cubic Bi$_4$Sn$_3$ (P-43m) (at a pressure of 2 GPa) was studied in optB88-vdW, where its density of states within about 0.2 eV of the Fermi level equals 0.180 states/eV per atom.

Within r²SCAN, monoclinic Ni$_3$Pd$_2$B$_2$ (C2/m) is found to have an energy of formation of -0.23 eV/atom.

monoclinic SnNb$_2$Te$_6$ (C2/m) was studied in DFT-LDA (remark: doubtful), where its density of states within about 0.2 eV of the Fermi level equals 0.537 states/eV per atom.

hexagonal tantalum monosulfide (P6$_3$/mmc) was studied in HSEsol, where its calculated band gap equals 0.00 eV.

Within TM, orthorhombic Ni$_5$PtCoFe (Pmm2) is found to have a density of states within about 0.2 eV of the Fermi level of 0.931 states/eV per atom, a spin polarisation near the Fermi level of -61.90 % and a largest spin moment on one atom of 2.824 μB.

Within r²SCAN, tetragonal CdPb$_5$Se$_3$S$_3$ (P4/mmm) is found to have a hole mass (harmonic mean over directions) of 0.149 m_e, a shear modulus (Hill average) of 26.85 GPa, a Young's modulus (Hill average) of 68.81 GPa, an elastic constant C11 of 91.66 GPa and an elastic constant C12 of 51.45 GPa.

Within AM05, U2N2Se (P-3m1) is found to have a calculated band gap of 0.00 eV.

Within rVV10, tetragonal MnVLaP$_2$ (I-4m2) (remark: doubtful) is found to have an elastic constant C13 of 75.40 GPa, an elastic constant C33 of 125.7 GPa, an elastic constant C44 of 40.66 GPa, a largest spin moment on one atom of 2.082 μB, a magnetocrystalline anisotropy (positive for an easy axis) of 0.042 meV/atom and a magnetocrystalline anisotropy per volume (positive for an easy axis) of 0.382 MJ/m³.

Within HSE, rhombohedral Sn$_4$SO$_7$ (R3) is found to have a calculated band gap of 1.40 eV.

rhombohedral HfPbS$_3$ (R3c) (-2.4% (0001) biaxial strain) was studied in HSE, where its mean electron mass equals 0.39 m_e.

Within HSE, tetragonal PtMnBa$_2$N (P4/mmm) (at a pressure of 4 GPa) (remark: doubtful: differences from other cells or methods may come from unequal k-meshes, smearings or other settings) is found to have a largest spin moment on one atom of 3.528 μB.

tetragonal NiCa$_2$O$_3$Br (P4/nmm) was studied in rVV10, where its bulk modulus equals 57 GPa.